Al2Cu3Y (Cmcm, no. 63), neutral Al-on-Y antisite (Al(Y)), pure-element reservoirs, 24-atom supercell by PET-OMat-S (machine-learned potential) -> ΔEf 1.44 eV